We ran hybrid DFT (HSE06) on CdIn4P4Se in R3m and found that its calculated E_gap is 1.22 eV.